According to r²SCAN, Y₂ZnC (P6₃/mmc, No. 194) has a shortest Y–C bond length of 2.49 angstrom and a shortest Y–Zn bond length of 3.16 angstrom.

At the r²SCAN level, ZnZr(SO₄)₃ (R3c, No. 161) shows a shortest S–O bond length of 1.44 angstrom, a shortest Zn–O bond length of 2.05 angstrom and a shortest Zr–O bond length of 2.06 angstrom.

At the r2SCAN+rVV10 level, TlBiGeS4 (P21/c) shows a shortest Ge–S bond length of 2.20 angstrom, a shortest Bi–S bond length of 2.76 angstrom and a shortest Tl–S bond length of 3.19 angstrom.

According to r²SCAN, Ce2Zn5Pb (Cmcm) has a minimum Zn–Zn interatomic distance of 2.54 angstrom, a shortest Zn–Pb bond length of 2.72 angstrom and a shortest Ce–Zn bond length of 3.09 angstrom.

According to r²SCAN, LaScAgAl (F4̄3m, No. 216) has a shortest La–Ag bond length of 3.16 angstrom, a shortest La–Al bond length of 3.16 angstrom and a shortest Sc–Ag bond length of 3.16 angstrom.

According to r²SCAN, La2Pd2Cu3 (C2/m) has a minimum Cu–Cu interatomic distance of 2.36 angstrom, a shortest Pd–Cu bond length of 2.59 angstrom and a shortest La–Cu bond length of 3.02 angstrom.

At the r2SCAN+rVV10 level, Pb₃HgI₆Br₂ (C2/m, No. 12) shows a shortest Hg–I bond length of 2.98 angstrom and a shortest Pb–Br bond length of 3.04 angstrom.

According to r²SCAN, MgFeGa₄ (Pmma, No. 51) has a shortest Fe–Ga bond length of 2.38 angstrom and a shortest Mg–Fe bond length of 2.71 angstrom.

According to r2SCAN+rVV10, CsNaBa2I6 (R3) has a shortest Na–I bond length of 3.28 angstrom, a shortest Ba–I bond length of 3.38 angstrom and a shortest Cs–I bond length of 3.70 angstrom.

According to r²SCAN, TaRh₆Be₅ (Immm, No. 71) has a shortest Rh–Be bond length of 2.40 angstrom and a shortest Ta–Rh bond length of 2.54 angstrom.

According to r²SCAN, BaCa₃Zn (P2₁/m, No. 11) has a minimum Zn–Zn interatomic distance of 2.56 angstrom, a shortest Ca–Zn bond length of 3.17 angstrom and a shortest Ba–Ca bond length of 4.15 angstrom.

According to r2SCAN+rVV10, K₃La₃CeS₈ (R3̄m, No. 166) has a shortest Ce–S bond length of 2.74 angstrom, a shortest La–S bond length of 2.89 angstrom and a shortest K–S bond length of 3.22 angstrom.

At the r2SCAN+rVV10 level, Pa₂OBr₈ (Immm, No. 71) shows a shortest Pa–O bond length of 2.06 angstrom and a shortest Pa–Br bond length of 2.66 angstrom.

According to r2SCAN+rVV10, Cs₂MgCdP₂ (P4̄m2, No. 115) has a shortest Cd–P bond length of 2.68 angstrom, a shortest Mg–P bond length of 2.68 angstrom and a shortest Cs–P bond length of 3.55 angstrom.

According to r²SCAN, Ti₃Co₂Ni (P3̄m1, No. 164) has a shortest Ti–Co bond length of 2.58 angstrom and a shortest Ti–Ni bond length of 2.58 angstrom.

At the r²SCAN level, Mg6Pd2Bi (Immm) shows a shortest Mg–Pd bond length of 2.59 angstrom, a shortest Pd–Bi bond length of 2.98 angstrom and a shortest Mg–Bi bond length of 3.06 angstrom.

According to r2SCAN+rVV10, Tl₃CdBr₆ (P2₁/c, No. 14) has a shortest Cd–Br bond length of 2.74 angstrom and a shortest Tl–Br bond length of 2.94 angstrom.

According to r2SCAN+rVV10, K2SrZrSe4 (P2/m) has a shortest Zr–Se bond length of 2.69 angstrom, a shortest Sr–Se bond length of 3.02 angstrom and a shortest K–Se bond length of 3.17 angstrom.

According to r²SCAN, KVO2F2 (P21/m) has a shortest V–O bond length of 1.60 angstrom, a shortest V–F bond length of 1.84 angstrom and a shortest K–F bond length of 2.60 angstrom.

According to r²SCAN, Na₂LiP₃O₉·4H₂O (P1̄, No. 2) has a shortest H–O bond length of 0.97 angstrom, a shortest P–O bond length of 1.48 angstrom, a shortest Li–O bond length of 1.88 angstrom and a shortest Na–O bond length of 2.32 angstrom.

At the r²SCAN level, TlAlTiO₄ (Imm2, No. 44) shows a shortest Al–O bond length of 1.70 angstrom, a shortest Ti–O bond length of 1.77 angstrom and a shortest Tl–O bond length of 2.76 angstrom.

According to r²SCAN, Li8HgAl2 (R-3m) has a minimum Al–Al interatomic distance of 2.64 angstrom, a minimum Li–Li interatomic distance of 2.65 angstrom and a shortest Li–Hg bond length of 2.75 angstrom.

At the r²SCAN level, RbCrUO₆(NO₃) (P2₁/c, No. 14) shows a shortest N–O bond length of 1.21 angstrom, a shortest Cr–O bond length of 1.58 angstrom, a shortest U–O bond length of 1.78 angstrom and a shortest Rb–O bond length of 2.87 angstrom.

At the r2SCAN+U level, Ba₂ScMoO₆ (P4₂/mnm, No. 136) shows a shortest Mo–O bond length of 1.92 angstrom, a shortest Sc–O bond length of 2.08 angstrom and a shortest Ba–O bond length of 2.89 angstrom.